According to DFT (PBEsol), As1 Fe3 Pt3 Sb2 (space group P-6, hexagonal) (remark: without LO-TO splitting) has a top optical phonon of 250 cm⁻¹.

At the DFT (r2SCAN) level, Co1 Pt8 (space group I4/mmm, tetragonal) (under biaxial strain of +1.5% in the (001) plane, other dimensions fixed) (remark: without LO-TO splitting) shows a top optical phonon of 173 cm⁻¹.